First-principles data

Crystal, Symmetry, System, Functional, Result
PtRuAl₂, "Fm3̄m, no. 225", on the lattice of PtNiAl2, GAM, electronic density of states near the Fermi level (within about 0.2 eV) 0.305 states/eV per atom; Fermi velocity averaged over the Fermi surface 4.685 10⁵ m/s
Ta₂VSiC₄, "P3m1, no. 156", -, OFR2, electronic density of states near the Fermi level (within about 0.2 eV) 0.530 states/eV per atom